Computed values

Within r2SCAN+rVV10, the B2 TiRe(110)/orthorhombic HfSi2(001) interface is found to have a work of separation of 4.14 J m-2, a closest atomic contact across the interface of 2.37 Å and a junction contact potential of 0.34 eV. Within r2SCAN+rVV10, Pm-3m YPd3(111) on P21/c MoO2(010) is found to have a work of separation of 2.04 J m-2, a closest atomic contact across the interface of 2.21 Å and a junction contact potential of -2.01 eV.